formula	symmetry	case	measured	theory	remark	result
AgLaMgSiGe	C2221, #20	-	-	r²SCAN+SOC	-	density of states within about 0.4 eV of the Fermi level 0.392 states/eV per atom; energy of mixing from MgLaAgSi2 and MgLaAgGe2 in the I-4m2 structure 2.249 meV/atom
ordered Ga0.4Al0.6As0.6Sb0.4	Imm2, #44	-	-	DFT-LDA	doubtful: it includes the strain energy of another functional's geometry	formation energy -0.3 eV/atom
PbSe2	Pa-3	-1.2% biaxial strain in the (111) plane	-	r2SCAN meta-GGA	-	energy relative to the unstrained cell 0.878 meV/atom; mean in-plane stress, positive in tension -0.373 GPa
Cu4TaMg	F-43m, #216	-	-	DFT (PBEsol)	-	Drude plasma energy (mean over directions) 3.337 eV; resistivity times mean free path, ρλ (mean over directions) 13.32 10⁻¹⁶ Ω m²; Poisson's ratio (Hill average) 0.300; longitudinal speed of sound in a polycrystal 5.106 km/s; transverse speed of sound in a polycrystal 2.731 km/s; elastic Debye temperature 382.4 K
GaLiPdBa	R3m, #160	-	-	HSE06 hybrid DFT	-	elastic constant C13 19.06 GPa; elastic constant C33 53.76 GPa; elastic constant C44 6.84 GPa; Poisson's ratio (Hill average) 0.355; longitudinal speed of sound in a polycrystal 3.256 km/s; transverse speed of sound in a polycrystal 1.543 km/s
SnMnIn	P4/nmm, #129	-	-	TM	-	density of states within about 0.2 eV of the Fermi level 0.588 states/eV per atom; largest spin moment on one atom 3.464 μB
AlY4Mg3	P4/mmm, #123	-	-	MACE-MPA-0 (machine-learned potential)	-	volume 27 Å³/atom
cubic ZrBaO3	Pm-3m, #221	+2% [001] uniaxial strain, lateral dimensions fixed	unstrained ZrBaO3 (Pm-3m): static permittivity 43 (ceramic, at 1 MHz)	DFT (PBEsol)	-	static dielectric constant 137